Computed values

formula & space group & theory & calculated bandgap energy [eV] \\
\hline
AsSCl & P-1 & MN15 & 4.3 \\